First-principles data

DFT-r2SCAN gives the (110) surface of intermetallic ZrPtZnIn (#216) (6.9 Å film) a surface energy γ of 1.12 J m⁻².

DFT-PBEsol predicts that the (100) surface of CsTaSBr4 (#5) (5.6 Å film) has a surface energy γ of 0.02 J m⁻².

DFT-PBEsol predicts that the (100) surface of intermetallic Ca6IrAg5 (#65) (7.6 Å film) has a surface energy γ of 0.69 J m⁻².

r2SCAN+SOC gives the (100) surface of IrPdGe2 (Pmn21) (5.4 Å film) a surface energy γ of 1.56 J m⁻².

BLYP predicts that the (001) surface of CuTeSe (P213) (12.6 Å film) (remark: doubtful: it includes the strain energy of another functional's geometry) has a surface energy γ of -0.08 J m⁻².

DFT-r2SCAN predicts that the (11-20) surface of Ba2SeTe (#166) (4.8 Å film) has a surface energy γ of 0.49 J m⁻².

DFT-r2SCAN predicts that the (110) surface of intermetallic Ba2MgBi2 (#36) (19.2 Å film) has a surface energy γ of 0.66 J m⁻².

vdW-DF predicts that the (110) surface of MnFe3PtPd (Pmm2) (4.3 Å film) (remark: doubtful: it includes the strain energy of another functional's geometry) has a surface energy γ of 1.67 J m⁻².

PET-OMAD-S (machine-learned potential) predicts that the (100) surface of SrRuSi3 (strontium ruthenium silicide) (#107) (8.4 Å film) has a surface energy γ of 1.04 J m⁻².

DFT-PBEsol gives the (100) surface of LaInOSe2 (#129) (6.1 Å film) a surface energy γ of 0.68 J m⁻².

DFT-PBEsol predicts that the (010) surface of InGaP2 (indium gallium phosphide) (#8) (8.0 Å film) has a surface energy γ of 0.74 J m⁻².

DFT-r2SCAN predicts that the (110) surface of NbRhAu (I4mm) (11.9 Å film) has a surface energy γ of 1.61 J m⁻².